Compound	Space group	Case	Functional	Remark	Result
Zr₃Te	I4̄, tetragonal	r2SCAN structure	HSE06	-	product ρλ of resistivity and mean free path (constant mean free path, along a) 40.3 ×10⁻¹⁶ Ω m²; product ρλ of resistivity and mean free path (constant mean free path, along c) 75.3 ×10⁻¹⁶ Ω m²; product ρλ of resistivity and mean free path (constant mean free path, from the conductivity's mean over directions) 47.7 ×10⁻¹⁶ Ω m²
tetragonal (P42/nmc) HfO2 with Gd on 12.5% of the cation sites and compensating vacancies on 3.12% of the O sites	-	clamped to the polar phase's (001) plane at +2% biaxial strain, in its own lowest orientation, one quasi-random Hf28Gd4O62 cell	r²SCAN+rVV10	this method missed its lab check; the tetragonal cell is distorted, and is tetragonal only on average	mean static permittivity (at fixed strain) 23.7; static permittivity normal to the film (at fixed strain, with its fourfold axis in the film's plane) 26.1; lowest principal static permittivity (at fixed strain) 18.6; middle principal static permittivity (at fixed strain) 24.9; highest principal static permittivity (at fixed strain) 27.6
gas-phase dissociative electron attachment e⁻ + HfMe3 → HfMe2⁻ + CH3	-	-	B2GP-PLYP-D3(BJ)//ωB97X-D3(BJ)	not checked against measurements	thermochemical threshold energy at 0 K 2.70 eV
gas-phase reaction GeH3(iBu) → GeH4 + Me2C=CH2	-	-	PBE0-D3(BJ)	not checked against measurements	activation enthalpy at 298 K (one step) 356.5 kJ/mol; activation entropy at 298 K and 1 bar (one step) -8 J/(mol K)
MeNH2 adsorbed on bare monoclinic ZrO2(-111)	-	coverage 0.75 per nm², intact	r²SCAN+rVV10	-	net Bader charge on the adsorbate 0.07 e; vacuum level shift on adsorption -0.56 eV
YNi₂B₂	C2/c, monoclinic	r2SCAN structure, axes b < c < a	r²SCAN+SOC + Boltzmann transport with a constant mean free path	the same calculation in r2SCAN missed its lab check; so anisotropic that a polycrystal's value can lie far from the mean	apparent carrier density from the size of the mean Hall coefficient at 295 K 11.0 ×10²² cm⁻³; Hall mobility at 295 K per nm of mean free path 0.360 cm²/(V s)
the gas-phase ion-pair formation e⁻ + i-C4H10 → iPr⁺ + CH3⁻ + e⁻	-	parent molecule: isobutane	B2GP-PLYP-D3(BJ)//ωB97X-D3(BJ)	not checked against measurements	thermochemical threshold energy at 0 K 10.96 eV
dried amorphous SiO₂ substrate with exposed, strained silicon sites and 1.4 × 10¹⁴ free OH groups per cm²	-	N atom (bonded to 3 C; one of 2 alike) of intact adsorbed 1,3-dimethylimidazol-2-ylidene, coverage 0.69 per nm²	PBEsol ΔSCF on r²SCAN+rVV10 geometries	its lab check passed, but had no case like this; one small patch, and a learned potential made the glass; the surface is metastable, as it has a lower form	core-level N 1s binding energy (from the vacuum level of the adsorbate-free surface, calibrated to one measured line) 407.52 eV
free pair of neutral arsenic and bromine atoms	-	lowest electronic state found, relative to the separate atoms	scalar-relativistic r²SCAN	not checked against measurements	interaction energy (1.2 Å apart) 57.68 eV; interaction energy (1.3 Å apart) 37.20 eV; interaction energy (1.4 Å apart) 23.30 eV; interaction energy (1.5 Å apart) 13.90 eV; interaction energy (1.6 Å apart) 7.614 eV; interaction energy (1.8 Å apart) 0.751 eV
4-atom Ru cluster on hydroxylated α-Al₂O₃(0001), with 15.3 bridging OH per nm²	-	lowest form found, unreacted with the surface	rev-vdW-DF2	the same calculation in r2SCAN+rVV10 missed its lab check	energy per atom relative to the bulk metal 3.45 eV; binding energy per atom against free atoms (positive if bound) 3.71 eV; energy to split into adsorbed clusters of 2 and 2 atoms 3.90 eV
a-InGaZnO (In:Ga:Zn = 1:3:2)	-	O atom (bonded to 2 Ga and 1 Zn; 3.09 Å from the defect) at interstitial H (charge -1; as a hydroxyl; nearest metals Zn at 2.6 Å, Ga at 2.6 Å, Ga at 2.7 Å, In at 3.3 Å and In at 3.3 Å)	r2SCAN	not checked against measurements; a learned potential made the glass; metals trap two of the electrons, and in HSE06 such forms are almost never as stable as charge +1; without the cell's charged background, about 0.2 eV higher per unit of positive charge; with the core hole its sign may differ	initial-state O 1s binding-energy shift (relative to its element's mean in the defect-free film) 0.18 eV; initial-state O 1s binding-energy shift (relative to the same atom without the defect) 0.05 eV
amorphous TiO₂ film surface with an areal OH density of 4.1/nm²	-	reaction [C5H5N]H* + HfCl4 → [C5H5N]HfCl3* + HCl at a full inhibitor layer of pyridine (bound by pyridine + H* → C5H6N*; 1.4 per nm²), less one molecule per cell,, 1.46 nm² cell, gas at 10 Pa	transition-state theory on HSE06-D3(BJ)//r²SCAN+rVV10	not checked against measurements; one patch of a glass that a learned potential made; with estimated vibrations	log10 of the net rate per site in s⁻¹, ignoring competing reactions (150 °C) -23.0; log10 of the net rate per site in s⁻¹, ignoring competing reactions (250 °C) -16.1; log10 of the net rate per site in s⁻¹, ignoring competing reactions (350 °C) -11.4
wurtzite AlN with Sb on 4.17% of the cation sites	-	stress-free, one quasi-random Al46Sb2N48 cell, single domain	r2SCAN	not checked against measurements	elastic constant C11 383 GPa; elastic constant C12 134 GPa; elastic constant C13 101 GPa; elastic constant C33 364 GPa; elastic constant C44 105 GPa
Mo(110), with half a layer of O in threefold hollows (2×1)	-	Ga atom (in C2H6Ga; bonded to 2 C, and to 2 O of the surface) of reacted GaMe3 (split into C2H6Ga (on O) and CH3 (on Mo)), coverage 0.89 per nm²	RPBE ΔSCF on r²SCAN+rVV10 geometries	not checked against measurements; other products may be lower	core-level Ga 2p3/2 binding-energy shift (relative to Ga bonded to 3 C in gaseous GaMe3, after adding the adsorbate-free surface's work function) -0.73 eV
gaseous ReBr3⁺	-	cation of: rhenium tribromide	ωB97M-V//ωB97X-D3(BJ)	-	ground-state spin multiplicity 4
EtSH/Pt(111) (clean surface)	-	coverage 0.94 per nm², intact	vdW-DF2	-	shortest bond from adsorbate S to surface Pt 2.39 Å
Re(0001) with 3.8 F per nm² on its terrace	-	etch step *ReF + *F → ReF2(g) (the Re is an adatom, and takes F from the terrace), 1.05 nm² cell	RPBE//r²SCAN+rVV10	not checked against measurements	reaction energy (to the adsorbed products, before desorption) -0.37 eV; reaction energy (to the adsorbed product in its lowest form found) -0.46 eV
amorphous Si₃N₄ surface with 4.3 NH₂ nm⁻² and 4.3 NH nm⁻²	-	reaction N-H* + Ru(EtCp)2 → N-Ru(EtCp)* + EtCpH (Ru(EtCp)2 = bis(ethylcyclopentadienyl)ruthenium) at a full inhibitor layer of butanal (bound by butanal → C4H8O*; 0.9 per nm²), 1.16 nm² cell	optB88-vdW//r²SCAN+rVV10	not checked against measurements; its edge-sharing tetrahedra may be unusually reactive; one patch of a glass that a learned potential made; the slab has a lower form	transition-state energy (relative to the separated reactants) 1.11 eV; activation barrier (from the adsorbed state) 2.40 eV; shift of the transition-state energy by the inhibitor (inhibited less uninhibited surface, each at its best site) -0.18 eV; reaction energy (from the separated reactants to the adsorbed products) 0.19 eV; reaction energy (from the separated reactants to the separated products) 1.51 eV
orthorhombic CuSe	-	r2SCAN structure, axes a < b < c	LAK	-	mean Fermi velocity 5.06 ×10⁵ m/s
CH₂OH_ads → HCHO_ads + H_ads on aluminum-terminated RuAl(100)	-	-	optB88-vdW//rev-vdW-DF2	not checked against measurements	reaction energy (each species adsorbed separately) -0.41 eV
W₂N	R3̄m, rhombohedral	-	rev-vdW-DF2	not checked against measurements	harmonic enthalpy of formation at 298 K (from solid W and N2 gas at 1 bar) -0.270 eV/atom
adsorbate-free W(110)	-	N atom (in C2H6N; bonded to 2 C, and to 2 W of the surface) of reacted Ta(NMe2)5 (split into C8H24N4Ta (on W) and C2H6N (on W)), coverage 0.88 per nm²	RPBE ΔSCF on r²SCAN+rVV10 geometries	its lab check passed, but had no case like this; other products may be lower	core-level N 1s binding energy (from the Fermi level, calibrated to one measured line) 398.97 eV
gaseous CoO2⁻	-	quintet, anion of: cobalt dioxide	ωB97X-D3(BJ)	-	Hirshfeld charge on the Co atom 0.25 e; Hirshfeld charge on each O atom -0.62 e; Hirshfeld spin population on the Co atom 2.93; Hirshfeld spin population on each O atom 0.53
amorphous HfO2 with 6.7 OH per nm²	-	reaction HfCl4 → HfCl3* + Cl* at a full inhibitor layer of hexanethiol (bound by HexSH + OH* → C6H13S* + H2O; 4.2 per nm²), less one molecule per cell,, 1.19 nm² cell	rev-vdW-DF2//r²SCAN+rVV10	not checked against measurements; one patch of a glass that a learned potential made	reaction energy (from the separated reactants to the adsorbed products) -0.74 eV
non-crystalline InGaZnO₄	-	In atom (with a share of the trapped electrons; neighbours O at 2.14, 2.22, 2.24, 2.41 and 2.47 Å; nearest metal Zn at 2.61 Å; 2.01 Å from the defect) at an O vacancy holding one H (charge -1; as H on metal; the missing O was bonded to 3 In and 1 Zn; nearest metals Zn at 1.7 Å, In at 2.0 Å, In at 2.3 Å, In at 2.3 Å and Zn at 3.0 Å)	r2SCAN	such values missed their lab check, which had only other elements; a learned potential made the glass; it may ionize in a larger cell; metals trap two of the electrons, and in HSE06 such forms are almost never as stable as charge +1; the sign means little, as η is near 1	quadrupole coupling C_Q of ¹¹⁵In 198 MHz; field-gradient asymmetry η 0.95
Al-for-Hf substitution at the (010)-plane 180° ferroelectric domain wall in o-phase (Pca2_1) HfO₂	-	with the tetragonal pattern reversed and the polar layers in register, which is locally Pbca, at -2% biaxial strain across the polar axis, charge -1, defect at (0, 0, 0) of the non-polar parent's cell, one defect per 52 Å² of wall, wall moving with oxygen crossing the cation plane	HSE06 on r²SCAN+rVV10 geometries	not checked against measurements	barrier for the same area of wall without the defect 0.831 eV
Cu	Fm-3m	Ge on Cu's site at the 1/2⟨110⟩ edge dislocation, Burgers vector 1/2⟨110⟩, line along ⟨112⟩, glide plane (111), one defect per 8.7 Å of line	r²SCAN on PBEsol geometries	this method missed its lab check	binding energy to the dislocation (positive if they attract) 0.16 eV
adsorbate-free Ru(0001)	-	surface Ru atom (bonded to 9 Ru, and to 2 C and Mo of the adsorbate; 0.2 Å above the adsorbate-free surface's top heavy atom; one of 2 alike) beside reacted Mo(C6H6)2 (split into C12H10Mo (on Ru) and 2 × H (on Ru)), coverage 0.99 per nm²	r²SCAN+rVV10	other products may be lower	shortest bond length Ru-Ru 2.69 Å; longest bond length Ru-Ru 2.81 Å; shortest bond length Ru-C (to the adsorbate) 2.17 Å; longest bond length Ru-C (to the adsorbate) 2.25 Å; bond length Ru-Mo (to the adsorbate) 3.02 Å
beta-Ga2O3	C2/m	Cu on Ga's site, in its lowest form at each charge	r2SCAN	the supercell may bias an open shell's anisotropy; not checked against measurements	lowest principal value of the elastic dipole (positive if it expands the crystal) (charge -1, Fermi level at the valence band top) 1.7 eV; middle principal value of the elastic dipole (positive if it expands the crystal) (charge -1, Fermi level at the valence band top) 3.5 eV; highest principal value of the elastic dipole (positive if it expands the crystal) (charge -1, Fermi level at the valence band top) 5.7 eV
zinc-blende GaSb	-	P_{Ga} defect	HSE06	an unsure finite-size correction; a charge may not be stable; spin-orbit coupling matters here, and is left out	transition level above valence band (+2/+1) 0.20 eV; transition level below conduction band (+2/+1) 0.68 eV
CH₂C(C)CH₂* → CH₂CCH₂* + C* on the Al-terminated θ-CuAl₂ (001) surface	-	-	RPBE//rev-vdW-DF2	not checked against measurements; the surface itself rearranges	reaction energy (each species adsorbed separately) 0.52 eV
gaseous IrCp(CO)(OH2)⁻	-	doublet, in loosely held pieces, anion of: aqua(carbonyl)(cyclopentadienyl)iridium	ωB97X-D3(BJ)	-	shortest Ir-C distance 1.801 Å